Task: estimate the PBE+D3(BJ) result for WReS3Se (P3m1).
Answer: volume 18 Å³ per atom

Task: estimate the rev-vdW-DF2 result for a nanosheet of SnGeSeTe (+1% uniaxial strain along the shortest lattice vector) (remark: doubtful).
Answer: ionization potential 4.9 eV